formula	system	theory	remark	stable charge state across the a-In3GaZn2O8 band gap [e]
an O vacancy with added 2 F near the interface of amorphous HfO2 on amorphous In3GaZn2O8	0.5 Å into the amorphous In3GaZn2O8 from interface 2	hybrid DFT (HSE06)	one site in one model; shallow levels aren't counted	0.00
Sn_In-H complex near the a-Al2O3/a-In3GaZn2O8 interface	distance from interface 1 into the amorphous Al2O3: 0.0 Å	DFT (r2SCAN)	one site in one model; shallow levels aren't counted	2